Simulation summary

Crystal & Symmetry & System & Functional & Result \\
\hline
rhombohedral NaLaHf$_{2}$O$_{6}$ & No. 146 & - & DFT-r2SCAN & mean atomic volume 13 Å3/atom \\
monoclinic InGa$_{2}$ & No. 12 & - & DFT-PBEsol & length of lattice vector a 4.547 Å; cell length b 4.540 Å; lattice constant c 6.324 Å; volumetric mass density 6.911 g/cm³; average distance from each atom to its closest neighbor 2.914 Å; average distance between Ga and its 13 nearest neighbours 3.107 Å \\
tetragonal ZnIn$_{2}$SnN$_{4}$ & No. 121 & - & mBJ & hole conductivity effective mass (directional harmonic mean) 0.289 m₀ \\
tetragonal TaAl & No. 129 & on the lattice of WAl & DFT-HSE06 & N(E) within ~0.2 eV of E$_{F}$ 0.557 states/eV per atom; mean carrier speed at the Fermi energy 5.791 10⁵ m/s \\